Simulation summary

| compound | space group | functional | formation energy [eV/atom] |
|---|---|---|---|
| CaPdSe2O6 | C2/c | DFT-HSE06 | -1.33 |
| SnBi<sub>3</sub>O<sub>7</sub> | C222<sub>1</sub> | DFT-PBEsol | -1.36 |